{"formula": "cesium lanthanum yttrium oxide Cs2LaYO4", "sg": "P2/m", "xc": "DFT (r2SCAN)", "conduction-band effective mass [mₑ]": 0.51}
{"formula": "Hf3C2Sb", "sg": "P63/mmc", "case": "biaxially strained by +1.5% in the (0001) plane", "xc": "SevenNet-l3i5 (machine-learned potential)", "volume [A^3/atom]": 16.3}
{"formula": "rock salt cesium hydride", "xc": "PBEsol+D3(BJ)", "Voigt-Reuss-Hill Poisson ratio ν_VRH": 0.211, "polycrystalline longitudinal sound velocity [km/s]": 2.411, "aggregate shear-wave velocity V_S [km/s]": 1.459, "Debye temperature from elastic constants [K]": 157.2}
{"formula": "Cd4SSe2Te", "sg": "P4/mmm", "xc": "MACE-MPA-0 (machine-learned potential)", "modulus of rigidity (Hill average) [GPa]": 22.52, "polycrystalline Young's modulus (Hill) [GPa]": 58.35, "C11 [GPa]": 78.49, "C12 [GPa]": 35.17, "C13 [GPa]": 31.32, "C33 [GPa]": 75.19}